- ordered Sn0.5Si0.5O2 (#113): r2SCAN directional harmonic mean hole mass ⟨1/mh*⟩⁻¹ 1.544 mₑ, Voigt–Reuss–Hill shear modulus 142.3 GPa, Hill-averaged Young's modulus 358.0 GPa, C11 328.5 GPa, C12 179.0 GPa
- ordered Ge0.25Si0.75 (#156): CHGNet 0.3.0 (machine-learned potential) mean atomic volume 21.2 A^3/atom
- half-Heusler BiCoZr: PBEsol εs 29.2
- InMg4Sb (#166): PBEsol unit-cell edge length a 4.770 Å, c 23.63 Å, density 3.571 g/cm^3, average nearest-neighbor distance ⟨dNN⟩ 2.851 Å
- Heusler Co2GaMn: PBEsol C12 189.3 GPa, C44 159.8 GPa, largest single-site spin moment (m_max) 2.659 μB, ν_VRH 0.309, vL (polycrystal) 6.204 km/s, aggregate shear-wave velocity VS 3.263 km/s; vs lab value: ordered moment = 3 μB (L21, for Mn)
- AgCsF3 perovskite, ε = +2.25% along [110], all other strain components zero: PET-MAD-S 1.6 (machine-learned potential) (remark: doubtful) energy relative to the unstrained structure 1.225 meV atom⁻¹, uniaxial stress (tension positive) 0.905 GPa
- HfO4W (#7): r2SCAN DOS within ~0.4 eV of EF 0.320 states/eV per atom
- CFKO3Sr (#187), keeping the KCaCO3F lattice: PBE average nearest-neighbor distance ⟨dNN⟩ 1.782 Å, ⟨dNN⟩ (Sr site, 2-fold coordination) 2.248 Å
- Na4Br3Cl (Pm-3m): r2SCAN mean atomic volume 25.2 A^3/atom
- Cl2Cs2F4Si (#139), +0.5% (110) biaxial strain: r2SCAN unit-cell edge length a 6.948 Å, c 8.428 Å, density 3.598 g/cm^3, average nearest-neighbor distance ⟨dNN⟩ 2.178 Å, minimum distance from Si to its nearest neighbors 1.684 Å, longest Si bond length in the first coordination shell 1.686 Å
- ReSSe (P-6m2): optB88-vdW C33 57.11 GPa, C44 15.68 GPa
- Ga3ScAl2N6 (P31m): PET-OMat-S (machine-learned potential) C44 86.72 GPa, ν_VRH 0.269, vL (polycrystal) 7.965 km/s, aggregate shear-wave velocity VS 4.480 km/s, ΘD (elastic) 652.3 K